Calculated properties

formula, system, theory, remark, result
a Si dangling bond (backed by three Si) near the interface of HfSiO4 on Si(001), "0.5 Å into the Si from interface 2, the lower (001) face of Si against HfSiO4, total charge 0, reaction: Si-H + H2O → Si-OH + H2", r2SCAN, one path at one site in one model; not checked against measurements, "energy barrier from the initial state to the transition state 1.29 eV; energy of the transition state relative to the final state 1.74 eV; reaction energy, ΔE -0.45 eV"
•C≡Si_3 centre near the polar-face 4H-SiC/SiO2 interface, "0.8 Å into the 4H-SiC from interface 2, the C face, (000-1), of 4H-SiC against SiO2, total charge -1, reaction: C-H + H in a bond of the channel → bare C + H2", HSE06, "one path at one site in one model; the bonds that change differ from those named; more than one step, with one saddle converged; only one step of a longer route, starting from an intermediate; the bond breaks after this top; this method missed its lab check", energy barrier from the initial state to the transition state 3.58 eV; energy of the transition state relative to the final state 2.12 eV